Computed values

Formula & Symmetry & Theory & Remark & Magnetization M [μB/atom] \\
\hline
La6OsInPb & Immm & r²SCAN & - & 0.0 \\
K2PdCl4 & P4/mmm & r²SCAN & - & 0.0 \\
NdZnSbO & P4/nmm, no. 129 & r²SCAN & 4f moments left out & 0.0 \\
CoNi4Ga6 & P4/mmm & r²SCAN & - & 0.0 \\